cubic ScPdAuSn (F4̄3m, cubic), at the lattice parameters of ScPdCuSn by LDA -> near-Fermi-level density of states (DOS, window half-width ≈ 0.2 eV) 0.380 states/eV per atom, average Fermi velocity 6.446 10⁵ m/s
hexagonal Mg₃RuNi₂In₃ (P6̄2m, hexagonal) by r2SCAN+rVV10 -> near-Fermi-level density of states (DOS, window half-width ≈ 0.2 eV) 0.647 states/eV per atom
CaCu3Si (I4mm), on the lattice of CaPt3Si by mBEEF -> near-Fermi-level density of states (DOS, window half-width ≈ 0.2 eV) 0.454 states/eV per atom
orthorhombic TiAg (Pmma, orthorhombic), (010) biaxial strain, ε = +1.2% by r2SCAN -> near-Fermi-level density of states (DOS, window half-width ≈ 0.2 eV) 0.721 states/eV per atom, average Fermi velocity 3.959 10⁵ m/s, spin polarization ratio near the Fermi energy 0.38 %, largest atomic spin magnetic moment 1.184 Bohr magnetons, mean in-plane stress σ_∥ (positive = tensile) 1.927 GPa